DFT-r2SCAN predicts that Zr₂AlN MAX phase has a V/N of 16.4 Å^3/atom.
DFT-r2SCAN gives RhCuH₂ [P3m1, trigonal] a V/N of 8.2 Å^3/atom.
r²SCAN, of the electrons alone, at long wavelengths predicts that BiNbO4 [P-1] has an index of refraction of 2.396 and a birefringence of 0.121.
r²SCAN+rVV10 gives Na2CdSnO4 [Pmn21] a net magnetization of 0.00 μB per atom.
DFT-r2SCAN predicts that SrTiSiO₅ [C2/c, monoclinic] has a shear modulus of 61 GPa and an elastic modulus (E) of 159 GPa.
DFT-r2SCAN predicts that Cu₅Al [P6̄2m, hexagonal] has a ρ_calc of 8.06 g/cm³, an energy above the convex hull of competing phases of -1 meV per atom, a cohesive energy of 3.98 eV/atom and a Fermi-level density of states of 0.27 per eV per atom.
DFT-r2SCAN predicts that perovskite-type YRh₃B (remark: the magnetic order is undecided) has a maximum on-site magnetic moment of 0.19 μB, a net magnetization of 0.09 T, a magnitude of the spin polarization at the Fermi level of 3 % and an energy change from FM to the most stable non-FM ordering of 2 meV per magnetic atom.
DFT-HSE06 predicts that BiBO3 [R-3c] has a computed Eg^dir of 4.46 eV.
PBEsol, harmonic gives K₄TeSe₂ [R3̄m, rhombohedral] (element: K) a lowest ω_opt(Γ) (PBEsol, negative if imaginary) of 44 1/cm, a highest Γ-point phonon frequency without LO-TO splitting (PBEsol) of 146 1/cm, a lowest phonon frequency at cell-doubling q-points (PBEsol, negative if imaginary) of 25 1/cm, a PBEsol frequency of the most unstable phonon mode (negative, or 0 if no mode is unstable) of 0 1/cm, a PBEsol highest phonon frequency ω_max of 170 1/cm and an average phonon frequency (PBEsol) of 99 1/cm.
DFT-r2SCAN predicts that LiAlO2 [P4/nmm] (remark: without LO-TO splitting) has a highest optical phonon frequency at Γ of 939 1/cm.
r²SCAN+rVV10 gives Hf2In5 [P4/mbm] a heat of formation of -0.26 eV/atom.
r²SCAN+rVV10 predicts that Ca₂H₂Te [I4/mmm, tetragonal] has a ρ_calc of 3.73 g/cm³ and a cohesive energy of 3.50 eV/atom.
r²SCAN+rVV10 predicts that Ba4Pb3 [I-43d] has a V/N of 42.2 Å^3/atom.
DFT-r2SCAN gives Sr₃UN₄ [Fmm2, orthorhombic] a lattice thermal conductivity along the most conductive direction at 300 K (BTE, r2SCAN) of 6.02 W/mK, a cutoff MFP giving half of the total lattice thermal conductivity at 300 K by the BTE with the r2SCAN meta-GGA of 36.2 nm, a r2SCAN-BTE orientationally averaged lattice thermal conductivity at 300 K in the isotopically pure limit of 4.85 W/mK and a four-phonon contribution to the total scattering rate of heat-carrying phonons at 300 K (BTE, r2SCAN) of 14 %.
DFT-r2SCAN predicts that Sr₂As [I4/mmm, tetragonal] (remark: only rough, in a semimetal) has a ratio of the two largest principal plasma energies (smaller/larger) of 1.
DFT-r2SCAN gives Tl₄CaF₆ [R3̄, rhombohedral] a net magnetization of 0.00 μB per atom.